IrO2 (space group P42/mnm), Os on Ir's site, rich limits set by the pure elements or spontaneous vacancies, ignoring other compounds by optB86b-vdW on r2SCAN geometries (remark: not checked against measurements) -> heat of solution of bulk osmium at the Ir-rich limit -0.56 eV, heat of solution of bulk osmium at the O-rich limit -3.40 eV
TiC (space group Fm-3m), P(i) defect, kick-out geometry (lowest energy), P in the C site with the ejected C nearby, neighbours of P: 1 C, 6 Ti, host C moved off lattice positions, P source PH3, by-product H2 by PBEsol on rescaled r2SCAN geometries (remark: not checked against measurements; the lowest interstitial has a host atom off its site, which may take a high barrier to reach; in the undisturbed crystal it would dissolve less, bind to vacancies more strongly and perhaps move faster) -> solution energy E_sol excluding zero-point energy 3.72 eV, solution energy including r2SCAN zero-point energy 3.56 eV
NbB2 (space group P6/mmm), interstitial F, most stable site, F next to 1 B, F taken from F2 gas by RPBE on rescaled r2SCAN geometries (remark: not checked against measurements; the real crystal is probably full of vacancies, unlike this ideal one) -> solution energy E_sol excluding zero-point energy 3.80 eV, solution energy including r2SCAN zero-point energy 3.86 eV
IrSi (space group Pnma), Os(Si) defect by PBEsol on r2SCAN geometries (remark: not checked against measurements) -> dissolution energy of Os with elemental bulk Os and Si as reference states 4.17 eV
MoN (space group Pnma), Na(i) defect by optB86b-vdW on r2SCAN geometries (remark: not checked against measurements; the perfect host can distort, which makes this less sure; it pushes an atom of Mo off its site) -> E_sol(Na) vs. bulk Na 8.08 eV
VSi2 (space group P6222), V_Si–Br complex, Br coordinated by 5 V and 9 Si, vacancy formation energy included, Br from HBr releasing H2, removed Si referenced to elemental Si by r2SCAN+rVV10 on rescaled r2SCAN geometries (remark: not checked against measurements) -> solution energy E_sol excluding zero-point energy 3.87 eV, solution energy including r2SCAN zero-point energy 3.88 eV
additional iridium atom in the amorphous MgSiO3 matrix, net charge +1, Fermi energy at midgap, cell average over ground-state sites by DD-PBE0 on r2SCAN geometries (remark: not checked against measurements; a learned potential made the glass; the glass settled further in some cells) -> solution energy relative to a free Ir atom -2.76 eV
additional gold atom in the amorphous HfO2 matrix, net charge +1, Fermi energy at midgap, cell average over ground-state sites by HSE06 on r2SCAN geometries (remark: not checked against measurements; a learned potential made the glass) -> solution energy relative to a free Au atom -0.84 eV
Ta4N5 (space group I4/m), Fe(i) defect by optB86b-vdW on r2SCAN geometries (remark: not checked against measurements) -> E_sol(Fe) vs. bulk Fe 1.94 eV
interstitial Mn atom in amorphous hydrogenated silicon nitride, a-SiN:H, containing 20 at.% H, net charge +3, Fermi energy at midgap, cell average over ground-state sites by DD-PBE0 on r2SCAN geometries (remark: not checked against measurements; the glass is a bond-switching model; the guest binds to a flaw of the glass in some cells) -> solution energy relative to a free Mn atom 1.45 eV
Ni2Si (space group Pnma), V_Ni–S complex, most stable inequivalent Ni site, 8 Ni neighbours around S, a single Si moved off its own site onto an Ni site, including the vacancy formation energy, gaseous S2 as S source, Ni removed to elemental Ni by RPBE on rescaled r2SCAN geometries (remark: not checked against measurements) -> solution energy E_sol excluding zero-point energy 2.82 eV, solution energy including r2SCAN zero-point energy 2.85 eV
additional iridium atom in the amorphous W50Si20N30 matrix, relaxation started from the biggest holes in the network, averaged over sites by PBEsol on r2SCAN geometries (remark: not checked against measurements; a learned potential made the glass) -> solution energy with bulk iridium as the reference state 0.20 eV
Sc2O3 with an amorphous structure, one Ne atom, lowest-energy site in one cell, centered 2.06 Å from the nearest atom of the pristine glass, shortest contact Ne–O 2.33 Å by rev-vdW-DF2 on r2SCAN+rVV10 geometries (remark: not checked against measurements; a learned potential made the glass) -> binding energy of the dissolved species in the host (free gas as zero, negative if bound) 1.25 eV
Hf (space group P63/mmc), bound vacancy–chlorine pair, relative to the vacancy-free host, Cl adjacent to 5 Hf, HCl as Cl source and H2 as by-product by RPBE on rescaled r2SCAN geometries (remark: not checked against measurements) -> solution energy E_sol excluding zero-point energy 1.95 eV, solution energy including r2SCAN zero-point energy 1.96 eV
Ti5Si3 (space group P63/mcm), La(Ti) defect, lowest-energy inequivalent site, rich limits bounded by the elemental phases or spontaneous vacancy formation, competing compounds not considered by optB86b-vdW on r2SCAN geometries (remark: not checked against measurements) -> heat of solution of bulk lanthanum at the Ti-rich limit 2.20 eV, heat of solution of bulk lanthanum at the Si-rich limit 0.96 eV
RhSi (space group Pnma), Sc(Rh) defect, Δμi ≤ 0 and vacancy E_f ≥ 0 as the only bounds on the rich limits, no limits from other compounds by r2SCAN meta-GGA (remark: not checked against measurements) -> heat of solution of bulk scandium at the Rh-rich limit 1.28 eV, heat of solution of bulk scandium at the Si-rich limit -0.41 eV
TiAl3 (space group I4/mmm), Nb(Al) defect, lowest-energy inequivalent site, rich limits bounded by the elemental phases or spontaneous vacancy formation, competing compounds not considered by RPBE on r2SCAN geometries (remark: not checked against measurements) -> heat of solution of bulk niobium at the Ti-rich limit 0.03 eV, heat of solution of bulk niobium at the Al-rich limit 0.55 eV
CoSi2 (space group Fm-3m), Ga(Si) defect by RPBE on r2SCAN geometries (remark: not checked against measurements) -> dissolution energy of Ga with elemental bulk Ga and Si as reference states 0.71 eV
interstitial Mn atom in porous organosilicate glass (SiCOH) with two methyls per three Si atoms, net charge +2, Fermi energy at midgap, cell average over ground-state sites by r2SCAN meta-GGA (remark: not checked against measurements; the glass is a bond-switching model) -> solution energy with bulk manganese as the reference state 2.91 eV, solution energy relative to a free Mn atom -0.31 eV
Ag atom dissolved interstitially in amorphous SiBCN with 8% H content, net charge +1, Fermi energy at midgap, cell average over ground-state sites by DD-PBE0 on r2SCAN geometries (remark: not checked against measurements; the glass is a bond-switching model; the guest binds to a flaw of the glass in some cells; the glass settled further in some cells) -> solution energy relative to a free Ag atom -1.50 eV
Ti2AlN (space group P63/mmc), Sb(i) defect by PBEsol on r2SCAN geometries (remark: not checked against measurements; it pushes an atom of Al off its site) -> E_sol(Sb) vs. bulk Sb 2.14 eV
Pd2Si (space group P-62m), Sc(Si) defect, lowest-energy inequivalent site by r2SCAN meta-GGA (remark: not checked against measurements) -> dissolution energy of Sc with elemental bulk Sc and Si as reference states -0.35 eV
NbN (space group P-6m2), Sn(Nb) defect by RPBE on r2SCAN geometries (remark: not checked against measurements) -> dissolution energy of Sn with elemental bulk Sn and Nb as reference states 4.90 eV
TiSi2 (space group Cmcm), Bi(Ti) defect by RPBE on r2SCAN geometries (remark: not checked against measurements) -> dissolution energy of Bi with elemental bulk Bi and Ti as reference states 6.76 eV
an extra Ir atom in amorphous Si4O5N2, charge 0, mean over cells' lowest sites by PBEsol on r2SCAN geometries (remark: not checked against measurements; a learned potential made the glass) -> solution energy with bulk iridium as the reference state 2.90 eV, solution energy relative to a free Ir atom -5.48 eV
additional lanthanum atom in the amorphous Ta3N5 matrix, net charge +3, Fermi energy at midgap, cell average over ground-state sites by PBEsol on r2SCAN geometries (remark: not checked against measurements; a learned potential made the glass) -> solution energy with bulk lanthanum as the reference state -6.15 eV, solution energy relative to a free La atom -10.89 eV
CoAl (space group Pm-3m), Br(i) defect, lowest-energy site, Br coordinated by 4 Co and 2 Al, Br from HBr with H2 as by-product by PBEsol on rescaled r2SCAN geometries (remark: not checked against measurements; run without spin, though r2SCAN would give the crystal moments; the small cell strains the interstitial, raising its energy) -> solution energy E_sol excluding zero-point energy 9.76 eV, solution energy including r2SCAN zero-point energy 9.78 eV
additional antimony atom in the amorphous TaC matrix, relaxation started from the biggest holes in the network, averaged over sites by r2SCAN meta-GGA (remark: not checked against measurements; a learned potential made the glass; the glass settled further at some sites) -> solution energy with bulk antimony as the reference state 1.82 eV
additional strontium atom in the amorphous AlN matrix, charge state q = 0, lowest-energy site per supercell, averaged over supercells by DD-PBE0 on r2SCAN geometries (remark: not checked against measurements; a learned potential made the glass; the glass settled further in some cells) -> solution energy relative to a free Sr atom -0.38 eV
Y2O3 with an amorphous structure, one N2 molecule, lowest-energy site in one cell, centered 2.06 Å from the nearest atom of the pristine glass, shortest contact N–O 2.49 Å by r2SCAN+rVV10 (remark: not checked against measurements; a learned potential made the glass; bonds of the glass change) -> binding energy of the dissolved species in the host (free gas as zero, negative if bound) 0.99 eV, zero-point correction to the dissolution energy 0.07 eV
OsAl (space group Pm-3m), Pt(Al) defect by PBEsol on r2SCAN geometries (remark: not checked against measurements) -> dissolution energy of Pt with elemental bulk Pt and Al as reference states 1.65 eV
Mo3Al (space group Pm-3n), Na(Al) defect, Δμi ≤ 0 and vacancy E_f ≥ 0 as the only bounds on the rich limits, no limits from other compounds by r2SCAN meta-GGA (remark: not checked against measurements) -> heat of solution of bulk sodium at the Mo-rich limit 3.64 eV, heat of solution of bulk sodium at the Al-rich limit 4.67 eV